formula & system & theory & remark & initial-state contribution to the O 1s binding energy shift from the average over O atoms in the defect-free film [eV] & initial-state oxygen 1s core-electron binding energy minus that of the same atom without the defect [eV] \\
\hline
amorphous InGaZnO$_{4}$ generated with a cooling rate of 270 K/ps & O atom (bonded to 2 Ga and 2 Zn; 3.93 Å from the defect) at an O vacancy (charge +2; the missing O was bonded to 2 In, 1 Ga and 1 Zn; nearest metals In at 2.3 Å, Zn at 2.5 Å, In at 3.0 Å, Ga at 3.3 Å and Ga at 3.4 Å) & r²SCAN & not checked against measurements; a learned potential made the glass; includes a lasting rearrangement of the glass; without the cell's charged background, about 0.2 eV higher per unit of positive charge; with the core hole its sign may differ & 0.65 & 0.14 \\